Simulation summary

compound; space group; case; theory; remark; substitution energy [eV]
ThSnI6; No. 163; Sc on the Th site, 1 of 4 replaced; PET-OMat-S+D3(BJ) (machine-learned potential); -; 1.08
Ca2Pt3AlSi4; No. 21; Ni on the Pt site (4-fold site), 1 of 9 replaced; HSE06 hybrid DFT; -; 1.36
B20 NiSi; P213; Be substituting for Ni, 1 in 16; DFT (PBEsol); -; 2.21
KBa3Nb4O12; P4/mmm; C substituting for O (site 3 of 3), 1 in 24; r2SCAN meta-GGA; doubtful; 6.00
Heusler Rh2CuSn; Fm-3m; Ru substituting for Rh, 1 in 16; SG4; doubtful: it includes the strain energy of another functional's geometry; 1.02
GeSi3C3Sn; No. 6; Bi on the Sn site, 1 of 4 replaced; r2SCAN+SOC; -; 1.61
Sr2Ga3; No. 15; Al on the Ga site (site 3 of 3), 1 of 18 replaced; HSE06 hybrid DFT; doubtful: it includes the strain energy of another functional's geometry; 0.46
Ag2HgGeTe4; I-4; Cd substituting for Hg, 1 in 4; HSE06 hybrid DFT; doubtful: it includes the strain energy of another functional's geometry; -0.58
ScAg3Zn2; P63/mmc; Hf substituting for Sc, 1 in 6; PET-MAD-S 1.6 (machine-learned potential); -; 0.76
Pd3In; No. 221; Li on the In site, 1 of 8 replaced; MACE-MPA-0 (machine-learned potential); -; 0.92
HfPt3Se6Te2; No. 156; P on the Se site (site 2 of 6), 1 of 18 replaced; r2SCAN+rVV10; doubtful: it includes the strain energy of another functional's geometry; 0.83
Pd5AgP; P4/mmm; Pt substituting for Ag, 1 in 4; r2SCAN+SOC; doubtful: it includes the strain energy of another functional's geometry; 0.01
In5Ga3Se4S4; No. 1; Sb on the Se site (site 2 of 4), 1 of 8 replaced; HSE06+D3(BJ); doubtful: it includes the strain energy of another functional's geometry; 2.37
Sc4InAlN6; No. 156; C on the N site (site 1 of 6), 1 of 24 replaced; r2SCAN meta-GGA; -; 4.16
NiAs-type TiSe; -; W on the Ti site, 1 of 18 replaced; PET-MAD-S 1.6 (machine-learned potential); -; 3.32
CaBi2TiO6; No. 146; Hf on the Bi site (3-fold site), 1 of 6 replaced; HSE06 hybrid DFT; doubtful: two programs disagree under PBEsol; -5.47
GeSb4STe6; P-3m1; Hg substituting for Sb (next to 6 Te), 1 in 16; PET-OMat-S (machine-learned potential); doubtful: it includes the strain energy of another functional's geometry; 0.39
In4AlAs3Sb2; P1; Hf substituting for In (site 2 of 4), 1 in 12; DFT (PBEsol); doubtful; 0.92
anti-CdI2-type Ti2O; P-3m1; N substituting for O, 1 in 9; SevenNet-l3i5 (machine-learned potential); -; 2.15
BiInO3; No. 161; Ge on the Bi site, 1 of 8 replaced; HSE06 hybrid DFT; -; 0.87
W3MoS7Te; No. 156; Se on the Te site, 1 of 4 replaced; HSE06+D3(BJ); -; -1.18
BaHfS3; Cmmm; I substituting for S (6-fold site), 1 in 18; WC; doubtful: it includes the strain energy of another functional's geometry; 1.14
Zr4AuIn3; No. 123; Ta on the Zr site (next to 8 In and 4 Zr), 1 of 16 replaced; MS-PBEl; doubtful: it includes the strain energy of another functional's geometry; 1.45
Ta3B4; No. 71; Fe on the Ta site (7-fold site), 1 of 15 replaced; DFT (PBEsol); -; 1.73